Simulation summary

Q: What does DFT (PBEsol) give for HgZn₂CdS₄ (Pm)?
A: The directionally averaged hole effective mass (harmonic mean) is 0.255 m_e, the arithmetic mean of the Voigt and Reuss shear moduli is 23.10 GPa, the Young's modulus E in the Hill approximation is 62.19 GPa, the ω_max(Γ) of the simulation cell is 325.1 cm-1, the mixing energy relative to HgZn₃S₄ and HgCd₃S₄ in the Amm2 structure is 17.01 meV per atom and the VRH Poisson's ratio is 0.346.

Q: What does AK13 give for HgAlGaSe₂ (C2/m) (remark: doubtful)?
A: The directionally averaged hole effective mass (harmonic mean) is 1.593 m_e.

Q: What does DFT (r2SCAN) give for RbCuZnS₂ (Cmme) (remark: doubtful)?
A: The directionally averaged hole effective mass (harmonic mean) is 1.102 m_e.

Q: What does DFT (PBEsol) give for CsK₃Li₂Sb₂ (Pm)?
A: The directionally averaged hole effective mass (harmonic mean) is 1.740 m_e and the mixing energy relative to K₂LiSb and Cs₂LiSb in the Cmcm structure is 9.643 meV per atom.